First-principles data

Compound; Space group; experimental value; Method; Result
L10 NiPt; P4/mmm; NiPt (disordered, Fm-3m): saturation moment per atom 0.25 μB (disordered, vibrating sample magnetometer); HSE; net magnetic moment 0.7 μB per atom
PbMgSn3Se2Te3; Amm2; -; r2SCAN50; calculated band gap 2.4 eV